First-principles data

According to RPBE ΔSCF on r2SCAN+rVV10 geometries, a surface Al atom (bonded to 9 Al, and to Ga of the adsorbate; 0.1 Å above the adsorbate-free surface's top heavy atom; one of 3 alike) beside reacted GaEt3 (split into C4H10Ga (on Al) and C2H5 (on Al)) on bare Al(111) slab (coverage 0.91 per nm²) (remark: its lab check passed, but had no case like this; other products may be lower) has a binding energy of the Al 2p3/2 photoemission line (zero at the Fermi level, calibrated using one measured line) of 72.60 eV and an Al 2p3/2 BE shift from the substrate signal of -0.04 eV.

According to HSE06 ΔSCF on r2SCAN+rVV10 geometries, a surface Al atom (bonded to 3 O, and to N of the adsorbate; 0.5 Å above the adsorbate-free surface's top heavy atom) beside the adsorbed product of the step SiH3* → SiH2* + H* (earlier: SiH3(NiPr2) dissociates at its bond to NiPr2) on bare α-Al2O3 (0001) substrate (coverage 0.73 per nm²) (remark: its lab check passed, but had no case like this; its calibration, in a metal, may not carry over; the product may have lower forms) has an EB(Al 2p3/2) (adsorbate-free surface E_vac = 0, calibrated to one experimental line) of 78.29 eV.

According to r2SCAN ΔSCF on r2SCAN+rVV10 geometries, a surface Al atom (bonded to F and 3 N; 1.7 Å below the adsorbate-free surface's top heavy atom; one of 3 alike) beside intact adsorbed ZnEt2 on AlN(0001) with 0.75 F per top-layer Al atom (coverage 1.00 per nm²) (remark: its lab check passed, but had no case like this; the slab has an unscreened polarization field; the slab's own field lowers the top's lines by roughly 0.55 eV against the substrate's; its calibration, in a metal, may not carry over; at best metastable, as a reacted form is lower; a bond of the surface opens) has an EB(Al 2p3/2) (adsorbate-free surface E_vac = 0, calibrated to one experimental line) of 79.70 eV.